When the F-43m phase of BP with Si-for-B substitution at 6.25% of the B positions (doping level 2.7×10²¹ cm⁻³) (periodically repeated neutral dopants, lattice constants fixed at the undoped r2SCAN values, no SOC) is calculated with TASK on r²SCAN geometries (remark: not checked against measurements), the number of free electrons per dopant is 1.

When InGaZnO4 (R3m) containing 1.4×10²¹ cm⁻³ of Re_Zn defects (11.1% of Zn sites) (crystal with Ga and Zn on separate layers, periodic array of neutral dopants, at the pristine r2SCAN lattice, dopant site point group 1, spin-orbit coupling not included) is calculated with r²SCAN (remark: not checked against measurements; another form is close in energy, and other methods may prefer it; one dopant per cell can't show mixed charge states), the number of free electrons per dopant is 1.

We ran LAK on r²SCAN geometries on bromine-doped P6₃mc ZnO with 1.39% substitution on the oxygen sublattice (5.9×10²⁰ dopant atoms/cm³) (periodically repeated neutral dopants, lattice constants fixed at the undoped r2SCAN values, no SOC) (remark: not checked against measurements) and found that its number of free electrons per dopant is 1.

When F-43m InSb containing 9.0×10²⁰ cm⁻³ of Te_Sb defects (6.25% of Sb sites) (periodic doping, neutral charge state, lattice vectors held at pristine r2SCAN+rVV10 values, SOC off) is calculated with TASK on r²SCAN geometries (remark: not checked against measurements), the number of free electrons per dopant is 1.

When F-43m GaSb containing 5.5×10²⁰ cm⁻³ of Te_Sb defects (3.12% of Sb sites) (periodic doping, neutral charge state, lattice vectors held at pristine r2SCAN+rVV10 values, SOC off) is calculated with TASK on r²SCAN geometries (remark: not checked against measurements), the number of free electrons per dopant is 1.

We ran TASK on r²SCAN geometries on F-43m AlAs containing 3.4×10²⁰ cm⁻³ of Sn_Al defects (1.56% of Al sites) (periodically repeated neutral dopants, lattice constants fixed at the undoped r2SCAN values, no SOC) (remark: not checked against measurements; one dopant per cell can't show mixed charge states; dopant states pin the Fermi level, so the carrier count is an estimate) and found that its number of free electrons per dopant is 0.22.

We ran r²SCAN on GaAlAs2 (P-4m2) containing 1.4×10²¹ Si atoms/cm³ in place of 12.5% of the Ga atoms (ordered alloy, neutral dopants in a periodic supercell, undoped r2SCAN lattice parameters, without SOC) (remark: not checked against measurements) and found that its number of free electrons per dopant is 1.

We ran LAK on r²SCAN geometries on F-43m BP containing 6.7×10²⁰ cm⁻³ of Se_P defects (1.56% of P sites) (periodically repeated neutral dopants, lattice constants fixed at the undoped r2SCAN values, no SOC) (remark: not checked against measurements) and found that its number of free electrons per dopant is 1.